* Na2MgGeO4 (I-4, No. 82): DFT (PBEsol) ΔH_f -2.04 eV atom⁻¹
* HfTiInC (P63mc, No. 186): DFT (PBEsol) calculated density 9.18 g cm⁻³, electronic DOS g(E_F) 0.27 per eV per atom
* Ca2InTa3O10 (P4/mmm, No. 123): DFT (r2SCAN) ΔH_f -2.97 eV atom⁻¹
* Zr2SnO5 (P21/c, No. 14): r2SCAN with independent particles and HSE06's gap, where absorption reaches 1 per μm (remark: by direct transitions alone, 0.20 eV above the indirect gap) photon energy at which the absorption coefficient reaches 1 μm⁻¹ 3.40 eV
* tetragonal perovskite CsSrCl3: r2SCAN+rVV10 net magnetic moment μ 0.00 μ_B/atom
* Na2Sr2PbO5 (Cm): hybrid DFT (HSE06) computed min. direct gap 2.73 eV
* NbVO5 (P4, No. 75): DFT (r2SCAN) computed min. direct gap 2.23 eV
* Cs2GaF5 (P4/mmm): DFT (r2SCAN) electronic contribution to the dielectric constant 2.04, wavenumber of the lowest optical phonon at the Γ point 55 cm⁻¹, highest Γ-point phonon frequency including LO–TO splitting 541 cm⁻¹